First-principles data

1. ScRh4Ga3 (space group R-3m, rhombohedral): GGA-PBEsol B0 198 GPa